Simulation summary

| Formula | Space group | Case | Method | Remark | Minimum eigenvalue of ΔP_ij = P_ij(saddle) − ⟨P_ij(ground state)⟩, averaged over orientations, P being the elastic dipole tensor (positive for expansion) [eV] | Middle principal value of the elastic dipole difference between the transition state and the orientational average of the ground state, positive for expansion [eV] | max. principal value of the migration dipole tensor, transition state minus orientational average of the ground state (> 0 for expansion) [eV] |
|---|---|---|---|---|---|---|---|
| polar orthorhombic HfO2 | Pca21, #29 | Ta diffusing interstitially, path: the lowest for long-range travel along one line, charge +2 | r2SCAN | depends on the cell's size; a rival form or path lies close; the supercell may bias an open shell's anisotropy; not checked against measurements | -4.2 | 9.0 | 13.6 |
| CaF2-type CoSi2 | - | vacancy-mediated B diffusion on the Si sublattice, path: the lowest for long-range travel | PBEsol | a rival form or path lies close; not checked against measurements | -5.9 | -1.4 | 14.8 |
| 3C-SiC | F-43m, #216 | vacancy-mediated Ge diffusion on the Si sublattice, path: the lowest for long-range travel, charge 0 | r2SCAN | not checked against measurements | 4.2 | 11.6 | 29.8 |
| alpha-Al2O3 | R-3c, #167 | H diffusing interstitially, path: the lowest for long-range travel, charge -1 | r2SCAN | not checked against measurements | -8.5 | 8.1 | 10.7 |
| AlN | - | Ni diffusing interstitially, path: the lowest for long-range travel within one plane, charge 0 | r2SCAN | not checked against measurements | -2.9 | 2.4 | 4.5 |
| diamond (C) | - | Ga diffusing interstitially, path: the lowest for long-range travel along one line, charge +1 | r2SCAN | a rival form or path lies close; this method missed its lab check | -39.7 | -9.4 | 44.8 |
| HfSiO4 | I41/amd | Ti migration by the interstitial mechanism, path: the lowest for long-range travel along one line, charge +2 | HSE06 | the supercell may bias an open shell's anisotropy; not checked against measurements | -5.3 | 1.2 | 6.3 |
| MgO | Fm-3m | Cl migration by the vacancy mechanism, path: the lowest for long-range travel, on O's site, paired with a vacancy of O, charge +3 | r2SCAN | a rival form or path lies close; an unconfirmed saddle; not checked against measurements | -4.2 | 2.0 | 17.4 |
| Si | - | Sn diffusing interstitially, path: the lowest for long-range travel, charge +2 | HSE06 | the same calculation in r2SCAN missed its lab check | -4.9 | -4.9 | 5.3 |
| wurtzite GaN | P63mc | Ta migration by the interstitial mechanism, path: the lowest for long-range travel within one plane, charge +2 | r2SCAN | a rival form or path lies close; the supercell may bias an open shell's anisotropy; not checked against measurements | -6.1 | 0.9 | 12.7 |
| Cu | Fm-3m | V migration by the vacancy mechanism, path: the lowest for long-range travel, on Cu's site, paired with a vacancy of Cu | RPBE | the same calculation in PBEsol missed its lab check | -1.0 | 0.1 | 5.2 |
| Nb | Im-3m | N migration by the interstitial mechanism, path: the lowest for long-range travel | RPBE | an unconfirmed saddle; the same calculation in PBEsol missed its lab check | -0.3 | 4.2 | 4.2 |
| Si2N2O | Cmc21 | Ga migration by the interstitial mechanism, path: the lowest for long-range travel along one line, charge +1 | PBEsol | not checked against measurements | -3.3 | -0.6 | 6.2 |
| β-Si3N4 | P63/m | Be migration by the interstitial mechanism, path: the lowest for long-range travel along one line, charge +2 | HSE06 | a rival form or path lies close; not checked against measurements | -9.4 | -8.8 | 0.3 |
| cubic BAs | F-43m | Cl migration by the interstitial mechanism, path: the lowest for long-range travel, charge +1 | r2SCAN | not checked against measurements | -6.1 | -3.9 | 15.0 |
| cubic In2O3 | - | vacancy-mediated Ga diffusion on the In sublattice, path: the lowest for long-range travel, charge -3 | PBEsol | a rival form or path lies close; not checked against measurements | -8.2 | 0.7 | 6.9 |
| monoclinic Ga2O3 | - | vacancy-mediated S diffusion on the O sublattice, path: the lowest for long-range travel along one line, charge +2 | PBEsol | not checked against measurements | -16.5 | 0.5 | 3.4 |
| CuAu-I ordered In0.5Ga0.5As | P-4m2, #115 | vacancy-mediated Sb diffusion on the As sublattice, an ordered alloy, path: the lowest for long-range travel, charge +1 | HSE06 | a rival form or path lies close; not checked against measurements | -5.3 | 2.4 | 5.6 |
| Ni | - | B diffusing interstitially, path: the lowest for long-range travel | RPBE | this method missed its lab check | -6.9 | -1.8 | 15.7 |
| Ir | - | C diffusing interstitially, path: the lowest for long-range travel | PBEsol | this method missed its lab check | -7.8 | 13.5 | 13.5 |
| Mo | - | vacancy-mediated Al diffusion on the Mo sublattice, path: the lowest for long-range travel | PBEsol | a rival form or path lies close; this method missed its lab check | -5.0 | 0.4 | 2.5 |
| Ta | Im-3m, #229 | vacancy-mediated Mn diffusion on the Ta sublattice, path: the lowest for long-range travel | PBEsol | this method missed its lab check | 3.7 | 3.7 | 5.5 |
| InP | - | Mg diffusing interstitially, path: the lowest for long-range travel, charge +2 | r2SCAN | this method missed its lab check | -1.2 | 1.8 | 1.8 |
| zircon-type ZrSiO4 | - | Cu diffusing interstitially, path: the lowest for long-range travel along one line, charge +1 | HSE06 | not checked against measurements | -0.4 | 0.6 | 0.7 |
| Ag | - | H diffusing interstitially, path: the lowest for long-range travel | RPBE | a rival form or path lies close; the same calculation in PBEsol missed its lab check | 0.7 | 1.3 | 1.3 |
| zinc-blende Si0.5Ge0.5 | - | Zr diffusing interstitially, an ordered alloy, path: the lowest for long-range travel, charge +1 | r2SCAN | a change of spin could lower the barrier; not checked against measurements | -2.1 | 7.3 | 10.9 |
| GaP | - | F diffusing interstitially, path: the lowest for long-range travel, charge -1 | PBEsol | not checked against measurements | -6.0 | 3.3 | 3.3 |
| Ru | - | vacancy-mediated Sn diffusion on the Ru sublattice, path: the lowest for long-range travel | r2SCAN | a rival form or path lies close; the same calculation in PBEsol missed its lab check | -0.9 | 7.2 | 11.9 |
| ZnO | - | vacancy-mediated F diffusion on the O sublattice, path: the lowest for long-range travel within one plane, charge +1 | HSE06 | a rival form or path lies close; not checked against measurements | 7.8 | 8.7 | 15.1 |
| InGaZnO4 | P2/m, #10 | S diffusing interstitially, with its cations ordered, path: the lowest for long-range travel along one line, charge 0 | HSE06 | a rival form or path lies close; not checked against measurements | -10.3 | 3.0 | 10.8 |
| hexagonal close-packed Ti | - | F diffusing interstitially, path: the lowest for long-range travel | PBEsol | this method missed its lab check | 2.8 | 3.6 | 4.1 |
| Ge | - | Al diffusing interstitially, path: the lowest for long-range travel, charge +1 | r2SCAN | this method missed its lab check | -1.5 | 3.0 | 3.0 |